First-principles data

| Crystal | Symmetry | Method | Magnetic moment per atom [μB/atom] |
|---|---|---|---|
| BaSiOS₂ | No. 4 | r²SCAN+rVV10 | 0.00 |
| baddeleyite-type scandium oxyfluoride | - | r²SCANh | 0.00 |
| LiAlO2 | Pmmn | r2SCAN meta-GGA | 0.00 |
| K₃P (potassium phosphide) | No. 194 | r²SCAN+rVV10 | 0.00 |
| Ba₂CaC₆O₆N₆ | No. 148 | r2SCAN meta-GGA | 0.00 |
| V₇Ga | No. 229 | DFT (PBE) | 0.00 |
| RbFeOBr₂ | No. 57 | r²SCAN+rVV10 | 0.00 |
| CdNi2F7 | P21/c | r²SCAN+U | 0.30 |